r2SCAN+rVV10 run on rhombohedral Na4CeAc3S8 (space group R-3m) finished: electron effective mass m* = 13.00 m_e
r2SCAN run on double perovskite NaBa2ReO6 finished: highest O NQR frequency = 0.043 MHz
r2SCAN run on triclinic Ca5Mo2N7 (space group P-1) finished: electron effective mass mn* (density of states) = 3.0 m_e, conduction-band effective DOS at 300 K = 1.3e+20 cm⁻³, energy offset of the second conduction band from the first = 0.07 eV, effective mass (holes) = 5.0 m_e, mh* (DOS) = 6.4 m_e, 300 K effective density of valence-band states NV = 4e+20 cm⁻³
r2SCAN run on orthorhombic ScSn (space group Cmcm) finished: formation energy per atom = -0.7 eV per atom